With rev-vdW-DF2, we obtain for the C_S substitution with a neighbouring V_S on the far side of free-standing 1L 2H-MoS2 (remark: not checked against measurements) a formation energy when neutral (from graphite and α-S) of 5.44 eV.
Calculations on a single O-for-Se substitution in a freestanding 2H-WSe2 monolayer strained in plane to ε_xx = ε_yy = +4% with r²SCAN+rVV10 (remark: not checked against measurements) yield a neutral-state formation energy with gaseous O2 and solid selenium as the reference phases of -1.11 eV.
Calculations on Al_W defect in a free-standing 2H-WS2 monolayer with rev-vdW-DF2 (remark: not checked against measurements) yield a defect formation energy at q = 0 with bulk fcc Al and bcc W reservoirs of 3.10 eV.